{"compound": "amorphous In-Ga-Zn oxide (In:Ga:Zn = 10:1:1)", "system": "In atom (with a share of the trapped electrons; neighbours O at 2.08, 2.17, 2.19 and 2.20 Å; nearest metal In at 2.92 Å; 2.45 Å from the defect) at an O vacancy holding one H (charge -1; as H on metal; the missing O was bonded to 4 In; nearest metals In at 2.2 Å, In at 2.4 Å, In at 2.5 Å, In at 2.6 Å and In at 2.6 Å)", "method": "LAK on r2SCAN geometries", "remark": "such values missed their lab check, which had only other elements; a learned potential made the glass; it may ionize in a larger cell; metals trap two of the electrons, and in HSE06 such forms are almost never as stable as charge +1", "quadrupole coupling C_Q of ¹¹⁵In [MHz]": 205, "field-gradient asymmetry η": 0.54}
{"compound": "monoclinic ZrO₂", "space_group": "P2₁/c", "system": "Si-N pair (SiZr–NO), charge +3, on the O site with 3 Zr at 2.05 to 2.16 Å, atom: N with 2 O at 1.41 to 1.45 Å, 1 Si at 1.82 Å and 1 Zr at 2.57 Å, part of the defect", "method": "PBEsol ΔSCF on r2SCAN geometries", "remark": "such values missed their lab check", "core-level N 1s binding-energy shift (relative to N on O's site at charge -1) [eV]": 6.36}
{"compound": "TiSi2", "space_group": "Fddd", "system": "Mn on Ti's site, with a the shortest axis and c the longest", "method": "PBEsol + defect scattering theory", "remark": "not checked against measurements; it's magnetic in only some functionals", "residual resistivity in the dilute limit (averaged over directions) [μΩ cm per at.%]": 16.4}
{"compound": "isolated neutral Mn–Br atom pair", "system": "in the lowest electronic state located", "method": "scalar-relativistic r2SCAN", "energy of the next electron configuration found above the lowest (0.7 Å apart) [eV]": 0.50, "energy of the next electron configuration found above the lowest (0.8 Å apart) [eV]": 0.22, "energy of the next electron configuration found above the lowest (0.9 Å apart) [eV]": 0.09, "energy of the next electron configuration found above the lowest (1 Å apart) [eV]": 0.93, "energy of the next electron configuration found above the lowest (1.1 Å apart) [eV]": 0.79, "energy of the next electron configuration found above the lowest (1.2 Å apart) [eV]": 0.19}
{"compound": "H interstitial in amorphous Ga-Zn-O (Ga:Zn = 1:5)", "system": "q = -1, hydroxyl site: O coordinated by Zn (2.01 Å), Zn (2.04 Å), Zn (2.11 Å), next O 1.59 Å away from H", "method": "DFT-r2SCAN", "remark": "a learned potential made the glass; this method's wavenumbers just missed their lab check", "harmonic O-H stretch wavenumber [cm-1]": 3109, "O-H bond length [Å]": 0.992, "Bader charge of H [e]": 0.62}
{"compound": "reaction Mo((CH3)3CN)2Cl2(g) + 1/3 O3(g) → Mo(s) + 2 CH3C(CH3)NH(g) + 1/2 C2H4(g) + CO(g) + 2 HCl(g)", "method": "ωB97M(2) with measured sublimation enthalpies", "remark": "the same calculation in ωB97M-V missed its lab check", "reaction enthalpy at 298 K [eV]": 0.62}
{"compound": "zinc blende GaAs", "system": "O interstitial (Oᵢ), charge -2, atom: O with 4 Ga at 2.06 Å, part of the defect", "method": "DFT-r2SCAN", "Bader charge of O (ground state) [e]": -1.22}
{"compound": "reactant complex of the gas-phase protolysis ZnCl2 + HN(CH3)2 → Zn(N(CH3)2)Cl + HCl", "system": "spin singlet", "method": "r2SCAN-D4//ωB97X-D3(BJ)", "remark": "not checked against measurements", "enthalpy at 298 K relative to the separated reactants [kJ/mol]": -111.8}
{"compound": "gas-phase ion-pair formation e⁻ + Ni(CO)3(NMe3) → Ni(CO)2(NMe3)⁻ + CO⁺ + e⁻", "method": "r2SCAN-D4//ωB97X-D3(BJ)", "remark": "not checked against measurements; the double hybrid and the other functionals disagree", "thermochemical threshold energy at 0 K [eV]": 15.04}
{"compound": "transition state of the gas-phase reaction Ru(C2H5)Cp(CO) + Si(CH3)(OSiH3)3 → Ru(Si(OSiH3)3)(C2H5)(CH3)Cp(CO)", "system": "singlet path; second reactant: a molecular model of a methyl; surface modeled: a low-k organosilicate", "method": "ωB97X-D3(BJ)", "remark": "another of the model's groups binds in the highest saddle, which may lie too low", "Si-C distance (breaking bond) [Å]": 1.91, "Si-C Mayer bond order (breaking bond)": 0.94, "Ru-Si distance (forming bond) [Å]": 2.69, "Ru-Si Mayer bond order (forming bond)": 0.35, "Ru-C distance (forming bond) [Å]": 2.38, "Ru-C Mayer bond order (forming bond)": 0.32}
{"compound": "two-Si-backed N dangling-bond trap near the Si₃N₄-on-Si(001) interface", "system": "1.6 Å into the amorphous Si3N4 from interface 1, total charge 0, reaction: N-H + H′2 → N-H′ + HH′", "method": "DFT-r2SCAN", "remark": "one path at one site in one model; not checked against measurements", "reaction energy (final less initial state) [eV]": 0.00}
{"compound": "TaC", "space_group": "Fm-3m", "system": "N diffusing interstitially", "method": "PBEsol on rescaled r2SCAN geometries", "remark": "not checked against measurements", "migration barrier for diffusion in three dimensions (without zero-point energy) [eV]": 0.98, "migration barrier for diffusion in three dimensions (with zero-point energy from r2SCAN) [eV]": 0.92}
{"compound": "As⁻ + NH₂ channel in DEA to As(NH₂) in the gas phase", "method": "ωB97M-V//ωB97X-D3(BJ)", "remark": "not checked against measurements; a ground state's spin is unsure", "thermochemical threshold energy at 0 K [eV]": 1.85}
{"compound": "the reaction Zn(C2H5)Cl* → Zn(C2H5)* + Cl* on Ir(111)", "method": "harmonic transition-state theory on r2SCAN+rVV10//rev-vdW-DF2", "remark": "the same calculation in rev-vdW-DF2 missed its lab check on barriers", "log10 of the backward rate constant in s⁻¹ (300 °C, per site at unit coverages)": 10.0, "log10 of the reaction probability per collision from the gas (300 °C)": 0.0}
{"compound": "α-cristobalite SiO₂(101) with an F coverage of 4.9 nm⁻²", "system": "ligand transfer F* + BCl3 → Cl* + BFCl2, which hands Cl to a top Si atom (originally bonded to 3 O and 1 F), periodic surface cell, 1.63 nm² in area", "method": "RPBE//r2SCAN+rVV10", "remark": "not checked against measurements", "adsorption energy before reaction (negative if bound) [eV]": 0.23, "reaction energy (from the separated reactants to the separated products) [eV]": -0.02, "reaction energy (from the separated reactants to the adsorbed products, before desorption) [eV]": 0.17, "desorption energy of the gaseous product [eV]": -0.19}
{"compound": "thermally driven ALD of Rh on Rh(211) with rhodium 2,4-pentanedionate, Rh(C5H7O2)3, followed by N₂H₄", "system": "doses: 10 Pa for 2 s then 100 Pa for 10 s, with 5 s purges, acac: acetylacetonate", "method": "a mean-field microkinetic model on optB88-vdW//rev-vdW-DF2 (worse than guessing on published processes)", "remark": "this model missed its lab check; every site acts as a step edge in the model; the model has no sink for the precursor's carbon, so any that stays limits growth; no growth of Rh, with solid C favoured; that may be false, as this functional puts deposition too far uphill", "net Rh growth per cycle (100 °C) [atoms/nm²]": 0.00}